Rh(Me-amd)(CO)2(ads) → Rh(CH3NC(CH3)NCH2)(CO)2(ads) + H(ads) on the Rh(111) surface precovered with 23.5 B atoms per nm², 1.57 nm² cell, Me-amd: N,N'-dimethylacetamidinate by optB88-vdW//rev-vdW-DF2 (remark: the same calculation in rev-vdW-DF2 missed its lab check on clean surfaces' barriers; the layer has a lower arrangement that the search missed; the surface itself rearranges; the search may have missed a lower arrangement of the layer) → apparent activation energy relative to the gas-phase reactant -2.25 eV